{"compound": "SrSnS2", "space_group": "Cm", "method": "hybrid DFT (HSE06)", "electron band mass [m_0]": 0.20}
{"compound": "ordered Zr0.75Hf0.25N", "space_group": "No. 25", "method": "DFT (PBEsol)", "room-temperature resistivity [μΩ·cm]": 15.2}
{"compound": "In4GaPSb4", "space_group": "R3m", "method": "PET-OMAD-S (machine-learned potential)", "elastic modulus C44 [GPa]": 19.06, "polycrystalline Poisson's ratio ν (Hill average)": 0.292, "calculated Vickers hardness (empirical relation) [GPa]": 3.292, "speed of sound (longitudinal, polycrystalline) [km/s]": 3.666, "transverse sound velocity vt of the polycrystalline aggregate [km/s]": 1.986, "elastic Debye temperature θD [K]": 209.0}
{"compound": "ZrSi2Ge", "space_group": "No. 139", "system": "at the lattice parameters of ZrGa2Ge", "method": "DFT (r2SCAN)", "avg. NN distance rNN [Å]": 2.734, "average nearest-neighbor distance at the 12-coordinate Si site [Å]": 2.924}